Simulation summary

Q: What does r2SCAN+rVV10 give for InSnSe₂ in R-3m?
A: The CIE 1976 lightness is 75, the a* is 5, the b* value is -7 and the chroma (C*ab) is 8.

Task: estimate the r²SCAN result for PtIr₅S₈ in F-43m.
Answer: CIE 1976 lightness 69, a* -2, b* value -2 and chroma (C*ab) 3

Q: What does r²SCAN give for Ba2Ga3Si in P-6m2?
A: The CIE 1976 lightness is 69, the a* is -4, the b* value is -8 and the chroma (C*ab) is 9.

Q: What does r²SCAN give for Ta₄C₂PS in P-6m2?
A: The CIE 1976 lightness is 77, the a* is 3, the b* value is 7 and the chroma (C*ab) is 8.

Q: What does r²SCAN give for NdCo₄B in P6/mmm?
A: The CIE 1976 lightness is 80, the a* is 0.00, the b* value is 3 and the chroma (C*ab) is 3.

Q: What does r²SCAN give for YRuZn in Imma?
A: The CIE 1976 lightness is 81, the a* is 1, the b* value is 4 and the chroma (C*ab) is 4.

Q: What does r²SCAN give for TiAu in P4/mmm?
A: The CIE 1976 lightness is 76, the a* is -3, the b* value is 4 and the chroma (C*ab) is 4.

Task: estimate the r²SCAN result for Ni₆Zn₂Al in P-62m.
Answer: CIE 1976 lightness 82, a* -1, b* value 6 and chroma (C*ab) 6